DFT results

compound  case  functional  remark  change in transition-state energy from the clean surface, with both energies relative to the gas [eV]
reaction Ru(EtCp)(dmpd)* + O* → Ru(CH3C(CH2)CHC(CH2)CH2)(EtCp)* + OH* on Ru(10-15) precovered with 5.9 O per nm²  1.69 nm² cell, dmpd: 2,4-dimethylpentadienyl  rev-vdW-DF2  this method missed its lab check on clean surfaces' barriers; the barrier may be far too high, as the path may not begin at the reactant's lowest pose; the layer rearranges into a higher form than its reference, and a lower one may exist; the search may have missed a lower arrangement of the layer; the clean surface's cell may differ in width  2.33
surface step Co(CH2CHCH2)(CO)3(ads) → Co(CH2CHCH2)(CO)2(ads) + CO(ads) on Co/Si-terminated CoSi(100) with a preadsorbed Cl coverage of 6.4 nm⁻²  supercell area of 1.56 nm²  rev-vdW-DF2  this method missed its lab check on clean surfaces' barriers; the barrier may be too high, as the path starts above the reactants' lowest state; the saddle has no imaginary mode on a rigid slab; the surface itself rearranges; the layer rearranges into a higher form than its reference, and a lower one may exist; the clean surface's value is doubtful  2.06